DFT results

ωB97M-V//ωB97X-D3(BJ) predicts that gaseous WCl5(thf) (name: pentachloro(tetrahydrofuran)tungsten) (remark: not checked against measurements; far from the other functionals) has an ionisation energy (vertical) of 8.30 eV, an adiabatic ionization energy of 8.12 eV, an adiabatic electron affinity E$_{ea}$ of 3.29 eV and a VDE (anion) of 3.49 eV.

PBE0-D3(BJ)//ωB97X-D3(BJ) predicts that gaseous Zr(OMe)4(OMe2) (name: (dimethyl ether)tetramethoxozirconium) (remark: not checked against measurements) has an ionisation energy (vertical) of 8.69 eV, an adiabatic ionization energy of 7.91 eV, an EA_ad (anion is a loosely bound fragment complex) of 1.06 eV and a vertical electron detachment energy of the weakly bound anionic fragment complex of 2.86 eV.

r2SCAN-D4//ωB97X-D3(BJ) gives gaseous La(NMe2)3 (name: tris(dimethylamido)lanthanum) (remark: not checked against measurements) an ionisation energy (vertical) of 6.25 eV, an adiabatic ionization energy of 6.24 eV, a vertical electron affinity EA_v of 0.32 eV, an adiabatic electron affinity E$_{ea}$ of 0.45 eV and a VDE (anion) of 0.50 eV.

B2GP-PLYP-D3(BJ)//ωB97X-D3(BJ) gives gaseous Ti(CH2tBu)Cl3 (name: trichloro(neopentyl)titanium) (remark: not checked against measurements) an ionisation energy (vertical) of 9.70 eV, a vertical electron affinity EA_v of 1.59 eV, an adiabatic electron affinity E$_{ea}$ of 2.11 eV and a VDE (anion) of 2.49 eV.

B2GP-PLYP-D3(BJ)//ωB97X-D3(BJ) gives gaseous AuF3 (name: gold trifluoride) (remark: not checked against measurements; this method's vertical and adiabatic electronic energies are in an impossible order, so at least one is poor) an ionisation energy (vertical) of 12.64 eV.